[BEEF-vdW] orthorhombic Bi1 In2 Ir1 O8 (space group Cmmm), biaxially strained by +1.6% in the (001) plane, cell otherwise fixed: average DOS within approximately ±0.4 eV of the Fermi level = 0.211 states/eV per atom, spin polarisation near the Fermi level = 19.74 %, maximum atom-resolved spin moment = 1.001 μB
[LDA] trigonal Mo1 S8 Sn1 Ti2 (space group P3m1): average DOS within approximately ±0.4 eV of the Fermi level = 0.308 states/eV per atom
[PBEsol] tetragonal Cr1 Ir6 Ru1 (space group P4/mmm) (remark: not the ground state): average DOS within approximately ±0.4 eV of the Fermi level = 0.947 states/eV per atom, maximum atom-resolved spin moment = 1.365 μB
[HSE06] orthorhombic Nb11 Ta1 (space group Cmmm): average DOS within approximately ±0.4 eV of the Fermi level = 1.187 states/eV per atom
[r²SCAN] Ta4IrCu3Al4 (space group Amm2), at 10 GPa: average DOS within approximately ±0.4 eV of the Fermi level = 0.506 states/eV per atom
[HSE06] tetragonal Ba2 Nb5 O9 (space group P4/mmm), biaxially strained by +1.5% in the (100) plane: average DOS within approximately ±0.4 eV of the Fermi level = 0.114 states/eV per atom, strain energy = 7.651 meV per atom, average in-plane normal stress (+ tensile, − compressive) = 5.906 GPa
[r²SCAN] orthorhombic In7 Zn5 (space group Pmm2) (remark: doubtful): average DOS within approximately ±0.4 eV of the Fermi level = 0.388 states/eV per atom
[HSE06] Zr5NbC5 (space group C2/m), +1.5% uniaxial strain along [001]: average DOS within approximately ±0.4 eV of the Fermi level = 0.258 states/eV per atom, strain energy = 3.582 meV per atom, uniaxial normal stress (compression negative) = 5.566 GPa
[r²SCAN] tetragonal Al1 Au6 Pd1 (space group P4/mmm): average DOS within approximately ±0.4 eV of the Fermi level = 0.316 states/eV per atom
[PBEsol] trigonal C8 Nb1 Si7 (space group P3m1): average DOS within approximately ±0.4 eV of the Fermi level = 0.128 states/eV per atom
[PBEsol] WSn2 (space group Fddd), on the lattice of CrSn2: average DOS within approximately ±0.4 eV of the Fermi level = 0.407 states/eV per atom
[LDA] orthorhombic ordered ZrIn₀.₅Al₀.₂₅Ga₀.₂₅ (space group Cmmm), biaxially strained by +2% in the (001) plane: average DOS within approximately ±0.4 eV of the Fermi level = 0.718 states/eV per atom
[PBEsol] orthorhombic Al6 Co5 Pt1 (space group Cmmm), at 2 gigapascals: average DOS within approximately ±0.4 eV of the Fermi level = 0.502 states/eV per atom, spin polarisation near the Fermi level = 20.24 %, maximum atom-resolved spin moment = 0.314 μB
[rev-vdW-DF2] trigonal ordered HfSe₁.₈Te₀.₂ (space group P3m1), biaxially strained by +2% in the (0001) plane: average DOS within approximately ±0.4 eV of the Fermi level = 0.191 states/eV per atom, strain energy = 7.126 meV per atom, average in-plane normal stress (+ tensile, − compressive) = 2.320 GPa
[WC] orthorhombic Co1 Cu8 Ti7 (space group Pmm2): average DOS within approximately ±0.4 eV of the Fermi level = 0.688 states/eV per atom
[r2SCAN+D3(BJ)] NbW3Se7Te (space group P3m1), -3% uniaxial strain along [1-100]: average DOS within approximately ±0.4 eV of the Fermi level = 0.253 states/eV per atom, strain energy = 8.130 meV per atom, uniaxial normal stress (compression negative) = -3.813 GPa
[PBEsol] In6NSb2PAs2 (space group Cm), +1.2% biaxial strain in the (001) plane: average DOS within approximately ±0.4 eV of the Fermi level = 0.151 states/eV per atom, strain energy = 1.858 meV per atom, average in-plane normal stress (+ tensile, − compressive) = 0.905 GPa
[LAK] hexagonal Al6 Co1 Ge2 (space group P-62m), 50% unlike-species pairs, P-62m ordering: average DOS within approximately ±0.4 eV of the Fermi level = 0.226 states/eV per atom
[PBEsol+SOC] CoNiAgAl3 (space group I4/mmm), I4/mmm order with 100% unlike pairs: average DOS within approximately ±0.4 eV of the Fermi level = 0.508 states/eV per atom
[r2SCAN+rVV10] skutterudite EuRu₄Sb₁₂: average DOS within approximately ±0.4 eV of the Fermi level = 0.755 states/eV per atom, spin polarisation near the Fermi level = 32.27 %, maximum atom-resolved spin moment = 6.499 μB
[SCAN] Nb6ON5 (space group I4/mmm): average DOS within approximately ±0.4 eV of the Fermi level = 0.546 states/eV per atom
[LAK] trigonal Al3 B3 N4 Sb2 (space group P3m1) (remark: doubtful: the average over energy may be far from the value at the Fermi level itself, and can even change the other way): average DOS within approximately ±0.4 eV of the Fermi level = 0.121 states/eV per atom
[PBEsol] In4N2PAs (space group Pm): average DOS within approximately ±0.4 eV of the Fermi level = 0.059 states/eV per atom, relative energy vs. Pmm2 ordering = -65.25 meV per atom
[r2SCAN+SOC] ScB12 (space group Fm-3m): average DOS within approximately ±0.4 eV of the Fermi level = 0.076 states/eV per atom
[PBEsol] AgPAsN (space group C2): average DOS within approximately ±0.4 eV of the Fermi level = 0.067 states/eV per atom
[r²SCAN] rhombohedral Al4 Mo1 Pt2 (space group R-3m): average DOS within approximately ±0.4 eV of the Fermi level = 0.616 states/eV per atom, Voigt–Reuss–Hill shear modulus = 74.75 GPa, modulus of elasticity (Hill average) = 195.7 GPa, elastic stiffness constant C11 = 275.0 GPa, elastic stiffness constant C12 = 120.8 GPa, elastic stiffness constant C13 = 117.8 GPa
[r²SCAN] monoclinic Nb1 Ta1 Te8 V1 W1 (space group Cm), biaxially strained by +1.5% in the (100) plane: average DOS within approximately ±0.4 eV of the Fermi level = 0.418 states/eV per atom, spin polarisation near the Fermi level = -1.76 %, maximum atom-resolved spin moment = 1.673 μB
[r2SCAN+rVV10] monoclinic S4 Se4 Sn3 Ti1 (space group Pm): average DOS within approximately ±0.4 eV of the Fermi level = 0.206 states/eV per atom
[r2SCAN+D3(BJ)] monoclinic Pt1 Se2 Te2 V1 (space group Cm), moments aligned in the same direction: average DOS within approximately ±0.4 eV of the Fermi level = 0.333 states/eV per atom, spin polarisation near the Fermi level = 33.08 %, maximum atom-resolved spin moment = 1.200 μB
[r²SCAN] trigonal ordered Ba₀.₅Sr₀.₅Mn₂O₄ (space group P-31m): average DOS within approximately ±0.4 eV of the Fermi level = 0.326 states/eV per atom, spin polarisation near the Fermi level = 100 %, maximum atom-resolved spin moment = 3.694 μB
[PBEsol] tetragonal Ca2 Ce1 In9 (space group I4/mmm): average DOS within approximately ±0.4 eV of the Fermi level = 1.019 states/eV per atom, spin polarisation near the Fermi level = 29.26 %, maximum atom-resolved spin moment = 0.597 μB
[r2SCAN+rVV10] orthorhombic Bi2 S7 Sr2 (space group Imma): average DOS within approximately ±0.4 eV of the Fermi level = 0.258 states/eV per atom